Simulation summary

a-SiO$_2$ surface with an areal OH density of 4.1 × 10¹⁴ cm⁻², reaction O-H* + O-InEt2* → (O)2InEt* + C2H6 (later ligand exchange; following O-H* + InEt3 → O-InEt2* + C2H6; the grafted In is bonded to one O and one OH of the surface), A$_{cell}$ = 1.45 nm² | HSE06-D3(BJ)//r²SCAN+rVV10 with a CCSD(T) cluster correction (remark: r2SCAN+rVV10 missed its lab check on barriers; one patch of a glass that a learned potential made) | reaction barrier: 1.41 eV | back-reaction barrier from the surface-bound products: 1.66 eV
layered hexagonal (held flat) ZnO with Ca on 25% of the cation sites, clamped to the wurtzite phase's (0001) plane at -3% biaxial strain, one quasi-random Zn36Ca12O48 cell | DFT (r2SCAN) (remark: not checked against measurements) | energy relative to the wurtzite film: 267.4 meV per formula unit